Q: What does HISS give for ZrVSe<sub>4</sub> (zirconium vanadium selenide) (C2/m, monoclinic)?
A: The largest on-site spin moment is 1.837 μ_B.